DFT results

Crystal; Space group; System; Method; Remark; Result; measured
anti-ThCr2Si2-type La2BiO2; -; -; vdW-DF; -; density of states within about 0.4 eV of the Fermi level 0.173 states/eV per atom; -
rhombohedral GaBNP; R3m, No. 160; (11-20) facet, 4.8 Å thick film; PBE+D4; -; electron affinity 4.75 eV; -
trigonal Co2Al; P-3m1, No. 164; -; PET-OMat-S (machine-learned potential); -; volume 11.5 Å³/atom; -
orthorhombic Mn2InB2; Cmmm, No. 65; (100) facet, 7.2 Å thick film; rev-vdW-DF2; doubtful; work function 4.79 eV; -
hexagonal ordered Ta0.5Nb0.5Co3; P-6m2, No. 187; neutral cobalt vacancy defect (Vac_Co) (site 2 of 2), 24 atoms per supercell, pure elements as reference; DFT-PBEsol; -; formation energy 2.11 eV; -
InGaSeTe; P3m1; sheet, 1 layer; PBE+D3(BJ); doubtful; ionization potential 5.10 eV; -
orthorhombic ordered Sn0.5Ge0.5Se; Pmc21, No. 26; free-standing 2D crystal, 1L; rev-vdW-DF2; -; formation energy -0.22 eV/atom; -
YSc2Al2N5; Immm; -; SevenNet-l3i5+D3(BJ) (machine-learned potential); -; highest zone-centre vibration of the computed cell 733.3 cm⁻¹; -
orthorhombic ordered Zr0.25Ti0.75O2; C222, No. 21; tantalum incorporated on the titanium sublattice (Ta_Ti) (site 1 of 2), 1 in every 9 substituted; DFT (LDA); doubtful: it includes the strain energy of another functional's geometry; substitution energy 0.73 eV; -
monoclinic AlPO4; P21, No. 4; (001) facet, 4.5 Å thick film; PBE+D3(BJ); -; calculated band gap 5.65 eV; bulk AlPO4 (phase not stated): optical gap 8.1 eV
Sn3Si5; R3m; neutral Si vacancy (site 5 of 5), 32-atom cell; optB88-vdW; -; density of states within about 0.4 eV of the Fermi level 0.165 states/eV per atom; -
monoclinic W2MoGeSi5; Cm, No. 8; (010) facet, 9.1 Å thick film; DFT-r2SCAN; doubtful: it includes the strain energy of another functional's geometry; surface energy 2.27 J/m2; -